DFT results

Q: What does DD-r2SCAN give for a manganese-on-gallium substitution in InGaZnO4 (P2/m) (with its cations ordered, net spin 4 μB at charge 0 and 5 μB at charge -1) (remark: such barriers missed their lab check, and real ones can be far lower)?
A: The classical e⁻ capture barrier (CCD curve crossing, q_initial = 0) is 0.08 eV, the Eb (Marcus), electron capture, q = 0 is 0.07 eV, the classical thermal barrier for hole capture from the 1D configuration-coordinate model, starting charge state -1 is 0.71 eV and the activation barrier for capture of a hole at charge -1, Marcus model is 0.50 eV.

Task: estimate the ωB97M-V/SMD//B3LYP-D4 result for the aqueous cleavage of the W-O bond of WO2(OH)-OWO2OH (a cluster model of WO3) by H3PO4 (3 further explicit waters, etchant at 1 mol/L, a path on which the metal first binds the new group) (remark: this method missed its lab check; rough, as its top isn't a saddle; the metal has fewer neighbors than in many solids, so may react far more easily than its film; the metal may hold too few waters; ωB97M-V's barriers on metals are below measured ones; forms with a further bridge, which can be much lower, were left out).
Answer: ΔG‡(25 °C, largest rise from reactants or any earlier minimum) 43.4 kJ mol⁻¹ and base-10 logarithm of the per-bond Eyring rate in s⁻¹ at 25 °C and an etchant concentration of 1 mol L⁻¹ 5.2

Task: estimate the LAK on r2SCAN geometries result for a Zn atom (bonded to 4 O; 3.05 Å from the defect) at interstitial H (charge -1; as H on metal; nearest metals Zn at 1.7 Å, Zn at 1.8 Å, Zn at 2.7 Å, Zn at 3.1 Å and Zn at 3.2 Å) in amorphous phase of In-Ga-Zn-O with 5:1:6 cation stoichiometry (remark: such values missed their lab check; a learned potential made the glass; usually not the lowest form at this charge).
Answer: ⁶⁷Zn quadrupolar coupling constant C_Q -21.8 MHz

Task: estimate the RPBE//rev-vdW-DF2 result for surface decomposition of N(CH3)2* to CH3NCH2* + H* on the Al termination of θ-CuAl2(001) (remark: the barrier may be too low, as DFT didn't follow the whole path).
Answer: energy barrier for the surface reaction from the adsorbed initial state 0.89 eV

Q: What does HSE06 on r2SCAN+rVV10 geometries give for polar orthorhombic (Pca21) ZrO2 with Mg on 3.12% of the cation sites and compensating vacancies on 1.56% of the O sites (clamped to the polar phase's (111) plane at 0% biaxial strain, in its own lowest orientation, one quasi-random Zr31MgO63 cell) (remark: not checked against measurements)?
A: The calculated band gap Eg (counting any defect levels) is 5.1 eV.

Q: What does r2SCAN with HSE06 band edges give for a tantalum interstitial in corundum (Al2O3) (remark: a lower state may be missing; the guest may have taken a host atom's site; an unsure finite-size correction)?
A: The ZPL for capture of a valence-band hole (initial charge state +3) is 4.22 eV, the reorganisation energy λ for hole capture by a centre of charge +3 is 1.87 eV and the free-to-bound emission linewidth at 300 K (hole capture in charge state +3) is 0.86 eV.

Q: What does r2SCAN+rVV10 give for adsorbed H2S on a bare β-Mo2N (001) surface (coverage 0.69 per nm², reacted: split into S (on Mo) and 2 × H (on Mo), 2 S-H bonds opened) (remark: this method missed its lab check; the surface is metastable, as it has a lower form; other products may be lower)?
A: The E_ads for reactive adsorption from the gas phase (negative if exothermic) is -3.87 eV.

Q: What does r2SCAN + SOC + Boltzmann transport give for L10 PtZn (remark: the same calculation in r2SCAN missed its lab check)?
A: The phonon-limited electrical resistivity along a at 373 K is 5.15 micro-ohm cm, the ρph along the c axis at 373 K is 3.63 micro-ohm cm and the average electrical resistivity over crystal directions at 373 K, phonon scattering only is 4.52 micro-ohm cm.

Q: What does ωB97M-V//ωB97X-D3(BJ) give for the gas-phase oxidative addition CoCp(CO) + NH3 → CoH(NH2)Cp(CO)?
A: The Eckart κ(T) at T = 100 °C for the highest TS of the reaction on the singlet surface is 1.8, the Eckart κ(T) at T = 200 °C for the highest TS of the reaction on the singlet surface is 1.5, the Eckart κ(T) at T = 300 °C for the highest TS of the reaction on the singlet surface is 1.3 and the Eckart κ(T) at T = 400 °C for the highest TS of the reaction on the singlet surface is 1.2.

Task: estimate the transition-state theory on r2SCAN+rVV10 result for the reaction Mo(MeCp)(CO)2(NO) → O* + C8H7MoNO2* (Mo(MeCp)(CO)2(NO) = dicarbonyl(methylcyclopentadienyl)(nitrosyl)molybdenum) at a full inhibitor layer of (dimethylamino)trimethylsilane (bound by SiMe3(NMe2) → SiC5H14N* + ½ H2; 2.0 per nm²), less one molecule per cell, on bare Mo(110) (1.54 nm² cell, gas at 10 Pa) (remark: not checked against measurements; an unconfirmed saddle; with estimated vibrations).
Answer: log10 of the prefactor of the reaction from the adsorbed state in s⁻¹ at 250 °C 13.1 and common logarithm of the forward reaction rate coefficient (per second, from the adsorbed state) at 250 °C 12.3

Q: What does r2SCAN on HSE06 geometries give for interstitial Co in wurtzite GaN (P63mc) (charge +2, spin 3/2, about C3v symmetry, nucleus: N with 4 Ga at 1.98 to 2.00 Å, 2.41 Å from the atom with the most spin, mean of 3 alike)?
A: The ¹⁴N nuclear quadrupole coupling constant is -0.64 MHz and the Voronoi spin population of the atom is 0.055 electrons.

Q: What does r2SCAN on r2SCAN+rVV10 geometries give for a freestanding (001)-oriented HfO2 thin film 6 cation layers thick, cut from the ferroelectric orthorhombic Pca2_1 phase (polar axis c, 1×2 cell, with 2 × (OH⁻ added on the positive face and H⁺ added on the negative face), doped with 2 Al for Hf and 1 O vacancy per 52 Å² cell, dopants in the middle layers) (remark: not checked against measurements; the doped film is only metastable; sensitive to the arrangement of H; its sign can depend on which middle layer the dopants took)?
A: The doping-induced shift of the vacuum level at the positive polar face relative to that at the negative polar face is -0.41 eV.

Q: What does r2SCAN + SOC + Boltzmann transport with a constant mean free path give for ZrNi4P2 (P42/mnm) (r2SCAN structure) (remark: the same calculation in r2SCAN missed its lab check)?
A: The apparent Hall density at T = 295 K based on the magnitude of the average RH is 12.9 ×10²² cm⁻³ and the Hall mobility at 295 K normalized to a 1 nm mean free path is 0.394 cm²/(V s).

Q: What does rev-vdW-DF2 give for the reaction HCHO* → HCO* + H* on Ir(111) precovered with 3.9 CH per nm² (1.03 nm² cell) (remark: this method missed its lab check on clean surfaces' barriers; any barrier to entering the layer is left out; the saddle is mainly another motion than the bond's breaking)?
A: The apparent activation energy relative to the gas-phase reactant is -0.73 eV.

Task: estimate the HISS result for Co on Hf's site in HfZrO4 (Pc) (net spin 4 μB at charge -1 and 3 μB at charge -2).
Answer: ΔQ (-1/-2) 2.15 amu^½ Å and maximum ionic displacement between the -1 and -2 charge states 0.18 Å

Task: estimate the r2SCAN result for interstitial N in Cu (Fm-3m) (108-site supercell) (remark: not checked against measurements).
Answer: energy gain over off-centre nitrogen on a vacant copper site, with any replaced atom transferred to the bulk 0.79 eV

Q: What does r2SCAN with HSE06 band edges give for a boron-on-gallium substitution in GaAl7N8 (Cm) (an ordered alloy, in the growth that favours it most, with chemical potentials relative to the elements of -1.45 eV for B and 0 eV for Ga) (remark: not checked against measurements)?
A: The defect formation energy of the +2 charge state for EF at the valence band edge is 2.35 eV, the defect formation energy of the +1 charge state for EF at the valence band edge is 1.96 eV, the defect formation energy of the 0 charge state for EF at the valence band edge is 2.04 eV, the defect formation energy of the -1 charge state for EF at the valence band edge is 7.95 eV, the defect formation energy of the -2 charge state for EF at the valence band edge is 13.46 eV and the defect formation enthalpy with the Fermi energy at midgap is 2.04 eV.

Q: What does PBEsol give for manganese-doped Hf0.5Zr0.5O2 in the polar Pca2_1 phase, Mn on 9.38% of cation sites with compensating V_O on 4.69% of O sites (stress-free, one quasi-random Zr15Hf14Mn3O61 cell) (remark: not checked against measurements)?
A: The BH is 189 GPa and the arithmetic mean of the Voigt and Reuss shear moduli is 81 GPa.

Task: estimate the LAK on r2SCAN geometries result for an In atom (bonded to 5 O; 3.69 Å from the defect) at interstitial H (charge +1; as a hydroxyl; nearest metals Ga at 2.3 Å, Zn at 2.6 Å, Ga at 2.9 Å, In at 3.1 Å and Ga at 3.2 Å) in amorphous phase of In-Ga-Zn-O with 2:2:1 cation stoichiometry (remark: such values missed their lab check, which had only other elements; a learned potential made the glass; includes a lasting rearrangement of the glass).
Answer: ¹¹⁵In NMR quadrupolar coupling parameter C_Q 245 MHz

Q: What does r2SCAN+rVV10 give for MoF6 on clean TiN(100) (coverage 0.86 per nm², intact)?
A: The Bader net charge on the adsorbed molecule or its fragments is -1.68 e and the adsorbate-induced work function change is 2.33 eV.

Task: estimate the HSE06 result for an O vacancy near the interface of SiO2-on-Si(001) (structure model 2) (1.4 Å into the Si from interface 1, total charge 0, reaction: Si-Si + H2 → Si-H + H-Si) (remark: one path at one site in one model; may include a change elsewhere in the stack; not checked against measurements).
Answer: reverse barrier 1.90 eV

Task: estimate the transition-state theory on HSE06-D3(BJ)//r2SCAN+rVV10 result for bis(ethylcyclopentadienyl)ruthenium adsorbed on a full inhibitor layer of benzoic acid (bound by PhCOOH + OH* → C7H5O2* + H2O; 0.7 per nm²) on methyl-functionalized amorphous SiO2 (model of SiOCH) with 2.8 Si-CH3/nm² and 1.4 OH/nm² (1.45 nm² cell) (remark: not checked against measurements; one patch of a glass that a learned potential made; the slab may have a lower form; with estimated vibrations).
Answer: Arrhenius activation energy Ea,des for desorption of the intact molecule, T = 250 °C 0.81 eV, 150 °C rate constant for desorption as the intact molecule, as log10(k/s⁻¹) 8.6, 250 °C rate constant for desorption as the intact molecule, as log10(k/s⁻¹) 10.5 and 350 °C rate constant for desorption as the intact molecule, as log10(k/s⁻¹) 11.7

Q: What does DD-PBE0 give for O-site N in amorphous In-Ga mixed oxide ([In]:[Ga] = 3:1) (at an O site originally bonded to Ga at 1.84 Å, Ga at 1.98 Å, In at 2.24 Å, In at 2.43 Å, Fermi level at the conduction band minimum, against ½N2 and ½O2) (remark: a learned potential made the glass; not checked against measurements, and a related check on crystals missed; a single hole may be bound too weakly; one site in one model)?
A: The E_f (q = 0) is 4.66 eV.

Task: estimate the ωB97M-V//ωB97X-D3(BJ) result for the unimolecular decomposition of the free CdI2 cation to I + CdI⁺ (remark: not checked against measurements).
Answer: dissociation energy (T = 0 K) 1.47 eV